Nb4GeC2 (space group Cmcm) by phonons alone in PBEsol, at 300 K, with spin-orbit coupling -> phonon contribution to the electrical resistivity at 300 K, including spin-orbit effects 42.66 micro-ohm cm, electron mean free path at 300 K including spin-orbit coupling 4.5 nm